DFT results

Q: What does HSE06 give for $\mathrm{Al_{Hf}}$ in ferroelectric orthorhombic hafnium dioxide (charge 0, spin 1/2, about C1 symmetry, nucleus: Hf with 7 O at 2.01 to 2.36 Å, 2.36 Å from the atom with the most spin) (remark: a lower, rearranged state exists; the electron may be partly the host's own; the isotropic part lacks core polarization)?
A: The principal ¹⁷⁷Hf hyperfine value (smallest in size) is -9.45 MHz, the principal ¹⁷⁷Hf hyperfine value (middle in size) is -9.69 MHz and the principal ¹⁷⁷Hf hyperfine value (largest in size) is -9.89 MHz.